DFT results

crystal	space group	case	method	result	measured
Rb3C6F2	P-3m1, no. 164	-	r2SCAN, from the optical spectrum	intraband plasma frequency 3.47 eV	-
magnesium oxide (MgO)	Fm-3m, no. 225	temperature: 300, grain: 20	Boltzmann equation in PET-MAD, on a structure that the potential relaxed and DFT didn't	ratio of coherences' conductivity κC to total lattice thermal conductivity at 300 K (Boltzmann equation, machine-learned force field) 0.00 %; four-phonon scattering rate normalized to the total rate for heat-carrying phonons at 300 K (BTE with MLP force constants) 10.0 %; phonon mean-free-path at a normalised accumulated thermal conductivity of 0.5 at 300 K (Peierls–Boltzmann equation, ML interatomic potential) 33.7 nm; BTE-calculated a-axis lattice thermal conductivity κL at T = 300 K using a machine learning potential (MLP) 53.26 W/mK; κph,b (300 K, MLIP + BTE) 53.26 W/mK; c-axis phonon thermal conductivity κph at T = 300 K (Boltzmann transport equation, MLFF) 53.26 W/mK	thermal conductivity = 42 W/(m K) (ceramic, 293 K, commercial material), thermal conductivity = 36 W/(m K) (filler material)
LuSb3O6	Pc, no. 7	-	r2SCAN	bulk elastic modulus 39 GPa	-
Na2Sn2S3	I213, no. 199	(301) surface	r2SCAN+rVV10	E_surf 0.5 J m-2	-
AuAlSiTe4	I-4, no. 82	temperature: 600, bands: hse06, carriers: holes, doping: 19	phonons at Γ and the response to a field (r2SCAN+rVV10)	εs (AMSET input) 12.3; effective energy of the polar optical phonons 25 meV	-
Be19CrO20	P42/mmc, no. 131	-	r2SCAN+U	volume 7 Å³ per atom	-
Sc2PdSi3	P63/mmc	-	r2SCAN, harmonic	lowest zone-center optical phonon frequency from r2SCAN (imaginary modes shown as negative) 93 cm^-1; r2SCAN frequency of the highest-lying Γ phonon before the LO-TO correction 491 cm^-1; lowest wavenumber of the cell-doubling phonons calculated with r2SCAN (negative if imaginary) 72 cm^-1; r2SCAN most negative phonon frequency (0 if no imaginary modes) 0 cm^-1; highest r2SCAN phonon frequency 496 cm^-1; mean vibrational frequency from the r²SCAN functional 238 cm^-1	-
nitrogen trifluoride (NF3)	I-43m, no. 217	-	HSE06	theoretical E_gap 8.9 eV	-
Y2AsN	R-3m, no. 166	-	r2SCAN	volume 19 Å³ per atom	-
InAlO2	Fd-3m	-	r2SCAN	bulk elastic modulus 106 GPa	-
ScHfTiB6	P-6m2, no. 187	spin-orbit: if heavy	the Boltzmann equation for a metal (r2SCAN, scaled by Ziman's formula, with PBEsol's spin-orbit correction)	phonon contribution to the electrical resistivity at 77 K (Ziman formula) 0.30 μΩ·cm	-
V3Cr3Al2	Ia-3d, no. 230	-	r2SCAN	formation energy -0.1 eV/atom	-
lead tellurite (PbTeO3)	P21/c, no. 14	-	G0W0 from r2SCAN (with r2SCAN's spin-orbit coupling added)	theoretical lowest direct energy gap at the G0W0 level including spin–orbit interaction 4.56 eV; theoretical difference between the direct and fundamental band gaps (G0W0+SOC) 0.02 eV	-
tantalum oxytribromide (TaOBr3)	P42/mnm, no. 136	-	r2SCAN+rVV10	theoretical E_gap 2.6 eV	-
Mo5B6	Cmmm	-	r2SCAN	TD-DFT optical penetration depth δp at λ = 30.4 nm 8.4 nm; TD-DFT optical penetration depth δp at λ = 58.4 nm 5.9 nm; reflectivity at 30.4 nm (TDDFT) 2.29 %; reflectivity at 58.4 nm (TDDFT) 41.3 %	-
HfNb	Pm-3m, no. 221	-	r2SCAN	formation energy 0.1 eV/atom	-